DFT results

With r2SCAN-L, we obtain for B2SbAs (Cm) (+3% uniaxial strain along [100]) a CBM effective mass of 0.30 m_0.